DFT (r2SCAN) run on GeSi7 in P-43m finished: ε(0) = 12.0
DFT (r2SCAN) run on PbGe(PO4)2 in C2/c, monoclinic, 600 K finished: 50% thermal conductivity accumulation frequency = 151 cm^-1, 90% thermal conductivity accumulation frequency = 592 cm^-1